compound, space group, system, method, result
Zn2SnO4, P4122, Zr on Sn's site, DFT (r2SCAN), "Q_Bader(Zr), q = 0 2.65 e"
InAlP2 (indium aluminum phosphide), "P-4m2, No. 115", substitutional zirconium on the indium site (ZrIn), DFT (r2SCAN), "Q_Bader(Zr), q = +1 1.90 e"